Formula	Symmetry	Case	Theory	Remark	Result
the aqueous cleavage of the Si-O bond of SiF3-OSiH3 (a cluster model of SiO2) by H3PO4	-	4 further explicit waters, etchant at 1 mol/L, associative path	ωB97M-V/SMD//B3LYP-D4	this method missed its lab check	Gibbs energy of the fourth transition state relative to the separated reactants (H transfer, 25 °C) 26.2 kJ/mol; Gibbs energy of the fourth intermediate relative to the separated reactants (adduct, 25 °C) 18.3 kJ/mol; Gibbs energy of the fifth transition state relative to the separated reactants (Si-O breaks, 25 °C) 38.5 kJ/mol; Gibbs energy of the product complex relative to the separated reactants (25 °C) 29.4 kJ/mol
Ag at the Σ5 (001) twist grain boundary in fcc Ir	-	one solute atom per 0.74 nm²	r2SCAN	only its sign was checked against measurements	Rice-Wang change in the work of separation per solute atom (negative if embrittling) (solute left where the cleavage finds it) -0.90 eV; change in the work of separation per area (solute left where the cleavage finds it) -0.20 J/m²
HfZrO₄	#7	carbon-silicon pair (C(O)–Si(Hf)), polar orthorhombic phase, Hf and Zr in alternate (001) planes, charge +2, on the O site with 2 Hf at 2.12 to 2.24 Å and 2 Zr at 2.15 to 2.26 Å	r2SCAN	-	Bader charge of O (mean over 2 atoms 2.0 Å from the defect's centre) -1.23 e; Bader charge of O (one atom 2.1 Å from the defect's centre) -1.44 e; Bader charge of O (mean over 2 atoms 2.5 Å from the defect's centre) -1.48 e; Bader charge of Zr (one atom 2.8 Å from the defect's centre) 2.57 e; Bader charge of O (one atom 2.8 Å from the defect's centre, the lower in value of 2 sorts there) -1.44 e; Bader charge of O (one atom 2.8 Å from the defect's centre, the higher in value of 2 sorts there) -1.31 e
a 2-atom Bi cluster on Ru(0001), with a full layer of H in fcc hollows	-	lowest form found, unreacted with the surface	r²SCAN+rVV10	this method missed its lab check; includes the adatoms' reaction with the surface's H	binding energy per atom against isolated adatoms (positive if bound) -0.05 eV; energy to detach one atom as an isolated adatom -0.10 eV